Computed values

formula, symmetry, method, remark, result
tetragonal HgTh6Te5, No. 123, r2SCAN+rVV10, -, formation energy per atom -1.08 eV per atom
"film of hexagonal Tm(10-10) on cubic ZnS(110), coincidence cell 2", -, r2SCAN+rVV10, this method failed a lab check: work of separation, work of separation 2.09 J/m2
cubic CeO2(110) on an orthorhombic GeSe(001) substrate, -, r2SCAN+rVV10 with HSE06 band edges, -, valence band offset (CeO2 relative to GeSe) -1.45 eV; conduction band offset (CeO2 relative to GeSe) 0.695 eV
P63/mmc C(0001) on R-3c Al2O3(0001), -, r2SCAN+rVV10, -, shortest film–substrate distance 2.84 Å; interfacial dipole energy -0.858 eV
"tetragonal SnO2(110) on an orthorhombic CaSO4(001) substrate, coincidence cell 2", -, r2SCAN+rVV10 with HSE06 band edges, -, valence band offset (SnO2 relative to CaSO4) 0.0576 eV; conduction band offset (SnO2 relative to CaSO4) -5.31 eV
Fm-3m CsF(100) on I4mm Pb2ZrTiO6(110) [perovskite (100)], -, r2SCAN+rVV10 with HSE06 band edges, -, valence band offset (CsF relative to Pb2ZrTiO6) -2.97 eV
"film of fcc Pt(111) on rhombohedral B6As(10-11), coincidence cell 2", -, r2SCAN+rVV10, -, shortest film–substrate distance 2.12 Å; interfacial dipole energy -0.0297 eV
GaSe(0001) [P6_3/mmc] on a hexagonal BeO(11-20) substrate, -, r2SCAN+rVV10 with HSE06 band edges, -, valence band offset (GaSe relative to BeO) 3.07 eV; conduction band offset (GaSe relative to BeO) -4.73 eV
MgHgTe2, I-42d, derived from HSE06 and from an estimate of the branch point (r2SCAN+rVV10), -, shifted charge neutrality level (CNL) relative to the CBM -0.47 eV
film of fcc Cu(100) on orthorhombic Si2N2O(110), -, r2SCAN+rVV10, -, shortest film–substrate distance 2.02 Å; interfacial dipole energy -0.563 eV
hexagonal HoMgPt, No. 189, r²SCAN, 4f moments left out, magnetization M 0.00 μB/atom
"BiScO3/CaHf0.5Sn0.5O3 heterojunction, coherently strained to (001)-oriented YLuO3", -, a dielectric-dependent hybrid with spin–orbit coupling, this method failed a lab check: barrier for electrons, conduction band offset (CaHf0.5Sn0.5O3 relative to BiScO3) 1.58 eV